r2SCAN molecular dynamics gives one impact of a neutral 25 eV Ne atom on W(110) without adsorbates (perpendicular incidence, nominal impact point 0.1 Å from the topmost W, incidence axis 0.10 Å from W in the top layer and 1.48 Å from W 2.1 Å below that layer, T<sub>s</sub> = 0 K) (remark: one trajectory, not a mean) a kinetic energy of the atoms that stay (at the run's end, after 153 fs) of 3.42 eV, a gain in potential energy (at the run's end, after 153 fs) of 4.32 eV and an energy carried off by the damping that stands for the surrounding solid (at the run's end, after 153 fs) of 0.08 eV.

r2SCAN molecular dynamics gives one impact of a neutral 25 eV Ne atom on bare Si(100) p(2x2) slab with tilted dimers (perpendicular incidence, nominal impact point 0.1 Å from the topmost Si, incidence axis 0.10 Å from Si in the top layer and 1.82 Å from Si 1.4 Å below that layer, T<sub>s</sub> = 0 K) (remark: the slab is thin for this impact; one trajectory, not a mean) a kinetic energy of the atoms that stay (at the run's end, after 528 fs) of 4.22 eV, a gain in potential energy (at the run's end, after 528 fs) of 10.20 eV and an energy carried off by the damping that stands for the surrounding solid (at the run's end, after 528 fs) of 9.59 eV.